Calculated properties

[r2SCAN ΔSCF on r2SCAN+rVV10 geometries] clean m-HfO₂(-111), surface Hf atom (bonded to 6 O, and to F of the adsorbate; 1.3 Å below the adsorbate-free surface's top heavy atom; one of 2 alike) beside intact adsorbed WF6, at a coverage of 0.76/nm² (remark: its lab check passed, but had no case like this; its calibration, in a metal, may not carry over; at best metastable, as a reacted form is lower; less sure for a transition metal in a compound): EB(Hf 4f7/2) (adsorbate-free surface E_vac = 0, calibrated to one experimental line) = 21.72 eV
[HSE06 ΔSCF on r2SCAN+rVV10 geometries] dehydrated amorphous SiO₂ with strained, exposed Si sites and 1.4 free OH/nm², Hf atom (in C6H16HfN2; bonded to 2 N, and to 3 O of the surface) of reacted Hf(NEtMe)4 (split into C6H16HfN2 (on O and Si) and 2 × C3H8N (on Si)), at a coverage of 0.69/nm² (remark: its lab check passed, but had no case like this; one small patch, and a learned potential made the glass; the surface is metastable, as it has a lower form; its calibration, in a metal, may not carry over; other products may be lower; less sure for a transition metal in a compound): EB(Hf 4f7/2) (adsorbate-free surface E_vac = 0, calibrated to one experimental line) = 21.36 eV